ThSbTe [#129] was studied in r²SCAN+rVV10, where its E_form equals -1.23 eV atom⁻¹.
α-dilanthanum trisulfide was studied in the study of doping limits (r²SCAN, against HSE06's band edges), where its E_CBM − E_pin for n-type doping equals -1.308 eV and its p-type Fermi-level pinning energy above the valence-band maximum equals 0.25 eV.
Within a hydrogen-like model (on r²SCAN's band mass), H in an interstitial position in Cd2OTe [#122] (remark: a hydrogen-like estimate) is found to have a defect donor level below the conduction band edge of 0.01 eV and a depth of the deepest CTL from the closest band edge of 0.01 eV.
Al in an interstitial position in ordered Bi2Te1.5Se1.5 [#160] was studied in a hydrogen-like model (on r²SCAN+rVV10's band mass) (remark: a hydrogen-like estimate), where its defect donor level below the conduction band edge equals 0.00 eV and its depth of the deepest CTL from the closest band edge equals 0.01 eV.
Mn2Fe3Al4 [R-3] (no spin) was studied in r²SCAN, where its D_calc equals 6.18 g/cm^3, its cohesive energy equals 3.81 eV atom⁻¹ and its density of states at the Fermi level equals 1.377 per eV per atom.
Within PBEsol, InVTi2 [#123] is found to have an average volume per atom of 16.6 A^3/atom.
rock-salt CoO [Fm-3m] was studied in r²SCANh, where its theoretical direct band gap equals 3.22 eV, its D_calc equals 6.55 g/cm^3 and its decomposition energy (negative if stable) equals 9 meV per atom. As measured, CoO (Fm-3m) has a density of 6.4 g/cm³ (CoO(I), NaCl structure).
Within r²SCAN, CuFe3Hf2 [#194] is found to have a modulus of rigidity (G) of 72 GPa and a tensile modulus of 186 GPa.
MoTi5N6 [#12] was studied in PBEsol, where its net magnetic moment μ equals 0.00 Bohr magnetons per atom.
Mg2Ni6B [Fm-3m] was studied in r²SCAN+rVV10, where its modulus of rigidity (G) equals 67 GPa and its tensile modulus equals 177 GPa.
Within r²SCAN, K2Sn(SeO4)2 [R-3m] is found to have a net magnetic moment μ of 0.00 Bohr magnetons per atom.
Within r²SCAN, the (10-2) surface of Hf14ZrNbO32 [P1] is found to have a γ_surf of 1.57 J/m².